Computed values

crystal & symmetry & system & theory & remark & result & measured \\
\hline
tetragonal BaYF5 & P4/mmm, #123 & biaxially strained by -0.75% in the (001) plane & PBEsol & - & energy relative to the unstrained cell 0.976 meV/atom; mean in-plane stress, positive in tension -1.528 GPa & - \\
SnSiGe2 & Pmm2 & -2.4% uniaxial strain along [100], other dimensions held & HSE06 & - & computed band gap 0.00 eV & - \\
orthorhombic Bi2GeO5 & Cmc2_1, #36 & +3% biaxial strain parallel to (001), zero out-of-plane strain & HISS & - & computed smallest direct gap 4.446 eV & Bi2GeO5 (orthorhombic, Cmc21): optical gap = 3.35 eV (powder, nanostructure, from absorption edge near 370 nm, nanosheet microflowers, UV-vis diffuse reflectance) \\
orthorhombic BaInAl2Ge & Imm2, #44 & - & HSE06 & - & volume 24.9 Å³ per atom & - \\
tetragonal Sn4S2SeTe & P4mm, #99 & - & PBEsol & - & volume 26.5 Å³ per atom & - \\
trigonal MoNi2P2 & P-3m1, #164 & - & MACE-MPA-0 (machine-learned potential) & - & shear modulus (Hill average) 59.43 GPa; Young's modulus (Hill average) 159.4 GPa; elastic constant C11 242.5 GPa; elastic constant C12 153.2 GPa; elastic constant C13 123.3 GPa; elastic constant C33 229.3 GPa & - \\
orthorhombic GaAlBAs3 & Imm2, #44 & - & LDA & without LO-TO splitting & highest zone-center phonon 594 cm⁻¹ & - \\
monoclinic WTiSi2 & P2_1/m, #11 & - & optPBE-vdW & - & density of states within about 0.2 eV of the Fermi level 0.546 states/eV per atom & - \\
monoclinic Ba5SeS3Te & Cm, #8 & - & r2SCAN & - & volume 36.0 Å³ per atom & - \\
tetragonal Ti3MoCuNi & I4/mmm, #139 & - & PBEsol & - & volume 14.2 Å³ per atom & - \\
K2CuIrH6 & P-3m1 & - & HSE06 & - & computed band gap 3.24 eV & - \\
monoclinic CsZnAs & C2/m, #12 & P = 1 GPa & r2SCAN & - & lowest optical phonon at the zone centre (negative if imaginary) 37.52 cm⁻¹; mean electronic relative permittivity 6.469; long-wavelength refractive index (mean over directions) 2.543 & - \\
monoclinic SnBrI3 & P2_1, #4 & P = 2 GPa & rVV10 & - & longest distance from Br to its first shell of neighbours 2.518 Å; change in volume -12.72 % & - \\
BaTiN2 & I-42d & - & r²SCAN+SOC & - & hole mass (harmonic mean over directions) 0.675 m_e & - \\
tetragonal SrPt2ZnCd & I-4m2, #119 & at the lattice parameters of SrPt2ZnIn & HSE06 & - & computed band gap 0.00 eV & - \\
Al4SiGe3P4 & Cm & +1% biaxial strain in the (001) plane & MACE-MPA-0+D3(BJ) (machine-learned potential) & - & energy relative to the unstrained cell 2.160 meV/atom; mean in-plane stress, positive in tension 1.640 GPa & - \\
orthorhombic CoCd3O4 & Pmmm, #47 & - & r2SCAN & - & magnetic moment 0.00 μB per atom & - \\
CuYGe & P63mc & on the lattice of CuYSn & OFR2 & - & density of states within about 0.2 eV of the Fermi level 0.140 states/eV per atom & - \\
monoclinic Zn2TeSe & Cm, #8 & biaxially strained by +2.4% in the (001) plane & PBEsol & - & lowest optical phonon at the zone centre (negative if imaginary) 36.62 cm⁻¹ & - \\
orthorhombic ZrTaW2Si2 & Fmm2, #42 & - & WC & doubtful: it includes the strain energy of another functional's geometry & formation energy -0.40 eV per atom & - \\
Sn3Ge5 & P-4m2 & -1.5% biaxial strain in the (110) plane & r2SCAN & - & lowest optical phonon at the zone centre (negative if imaginary) 51.25 cm⁻¹ & - \\
cubic Li3Sn & Fm-3m, #225 & P = 3 GPa & HSEsol & without LO-TO splitting & highest zone-center phonon 404 cm⁻¹ & - \\
orthorhombic Mg2TaN3 & Cmc2_1, #36 & - & LDA & - & formation energy -1.33 eV per atom & - \\
cubic Ti2NbCu & Fm-3m, #225 & at the lattice parameters of Ti2NbPd & r2SCAN & - & mean distance to the nearest neighbour 2.749 Å; mean distance from the Cu site to its 8 nearest neighbours 2.749 Å & - \\